First-principles data

* TiVMoPt (space group F-43m): DFT-PBEsol lowest optical phonon at the zone centre (negative if imaginary) 159.3 cm⁻¹, electron-phonon coupling constant λ 0.561, electrons' mean free path at 300 K 2.331 nm
* CaZr2Ir2 (space group I4/mmm): HISS lowest optical phonon at the zone centre (negative if imaginary) 105.0 cm⁻¹
* HfZn3 (space group P4/mmm): DFT (LDA) lowest optical phonon at the zone centre (negative if imaginary) 121.2 cm⁻¹
* Hf3Ni6Zn2Ga (space group Immm): DFT-PBEsol lowest optical phonon at the zone centre (negative if imaginary) 47.24 cm⁻¹